Bi2CaO6Si in R3, #146 / DFT-r2SCAN / CBM effective mass: 0.74 m₀
ordered Hf0.25Zr1.75BN in Cm, #8 / PET-OMat-S (machine-learned potential) / V/N: 13 Å³ per atom